When an O atom (bonded to 1 In and 2 Ga; 2.71 Å from the defect) at interstitial H (charge -1; as a hydroxyl; nearest metals Ga at 2.2 Å, In at 2.5 Å, Zn at 2.6 Å, Ga at 2.7 Å and Ga at 2.8 Å) in amorphous InGaZnO4 (cooled at 3 K/ps) is calculated with DFT-r2SCAN (remark: such values missed their lab check; a learned potential made the glass; it may ionize in a larger cell; metals trap two of the electrons, and in HSE06 such forms are almost never as stable as charge +1; includes a lasting rearrangement of the glass), the NQCC C_Q for ¹⁷O is 6.20 MHz and the EFG tensor asymmetry is 0.40.
We ran DFT-PBEsol on the band of the C-O stretch of CO bonded to Mo (the lower in wavenumber of 2 such; 4 modes per cell) at the reacting site after the step Mo(CO)6 → Mo(CO)5* + CO on α-cristobalite SiO2(101) with a single-silanol density of 4.9 nm⁻² (simulation cell of 1.6 nm²) (remark: the product may have lower forms) and found that its average length of the stretching bonds is 1.158 angstrom.
When the etch step *Al + *Br → AlBr(g) (the Al is an adatom, and takes Br from the terrace) on Al(111) with 0.9×10¹⁴ cm⁻² Br adsorbed on the terrace (cell area 1.10 nm²) is calculated with r2SCAN+rVV10 (remark: the saddle may be that of another motion), the interatomic Al-Br distance in the activated complex (bond made by the reaction) is 4.20 angstrom, the r‡(Al-Br), shorter of two cleaved bonds is 2.38 angstrom, the Al–Br distance at the saddle point, longer of two bonds broken by the reaction is 4.02 angstrom and the lower bound on the imaginary frequency of the transition state is 45 cm^-1.
When alpha-MoSi2 is calculated with r2SCAN+rVV10//rev-vdW-DF2, the enthalpy of formation at 298 K (harmonic approximation) is -0.496 eV per atom.
When the reaction Ru(C2H5)Cp(CO)2* → Ru(CH3CH)Cp(CO)2* + H* on Ru(0001) precovered with 7.5 H per nm² (1.59 nm² cell) is calculated with RPBE//rev-vdW-DF2, the transition-state energy relative to the adsorbed reactant is 0.42 eV, the transition-state energy referenced to the vapour-phase reactant is 0.38 eV and the change in transition-state energy from the clean surface, with both energies relative to the gas is 0.26 eV.
We ran r2SCAN on r2SCAN+rVV10 geometries on a surface F atom (bonded to 2 Hf; 0.5 Å below the adsorbate-free surface's top heavy atom) beside intact adsorbed SiMe3(NMe2) on fluorinated monoclinic HfO2(-111), with 18.3 F per nm² (coverage 0.76 per nm²) (remark: the surface is metastable, as it has a lower form; a bond of the surface opens) and found that its ground-state Bader charge of F is -0.75 e and its Bader charge of F with the core hole (hole charge included) is -0.01 e.
When gaseous RhO (name: rhodium monoxide) is calculated with binary-encounter-Bethe (BEB) theory on Hartree-Fock orbitals with an ωB97M-V threshold (remark: not checked against measurements; Hartree-Fock's electronic state may differ from DFT's), the 10 eV total electron ionisation (EI) cross-section is 0.0884 Å², the 12 eV total electron ionisation (EI) cross-section is 0.570 Å², the 15 eV total electron ionisation (EI) cross-section is 1.60 Å², the 20 eV total electron ionisation (EI) cross-section is 3.14 Å², the 30 eV total electron ionisation (EI) cross-section is 5.17 Å² and the 50 eV total electron ionisation (EI) cross-section is 6.85 Å².
We ran PBE0-D3(BJ)/SMD//B3LYP-D4 with 12 explicit outer waters on the aqueous half-reaction [Pt(OH)2(H2O)4]²⁺ + 2 H⁺ + 2 e⁻ ⇌ [Pt(H2O)4]²⁺ + 2 H2O (remark: the method's mean absolute error on like measurements is 0.19 V) and found that its standard electrode potential vs SHE is 1.02 V.